PBEsol+SOC run on tantalum manganese aluminum boride TaMn₂AlB₄ [Pmmm] finished: N(E) within ~0.2 eV of EF = 0.537 states/eV per atom, maximum spin magnetic moment on a single atom = 1.179 μB, max. abs. orbital moment on a single atom = 0.006 μB
TPSS run on platinum indium antimonide Pt₆InSb [P4/mmm] finished: N(E) within ~0.2 eV of EF = 0.369 states/eV per atom
MS2 run on gold copper antimonide AuCuSb [F4̄3m] finished: N(E) within ~0.2 eV of EF = 0.329 states/eV per atom, ⟨vF⟩ = 9.673 10⁵ m/s
DFT-LDA run on Co3Zn [R-3m] finished: N(E) within ~0.2 eV of EF = 1.008 states/eV per atom, ⟨vF⟩ = 2.934 10⁵ m/s, degree of spin polarisation around EF = -56.11 %, maximum spin magnetic moment on a single atom = 1.593 μB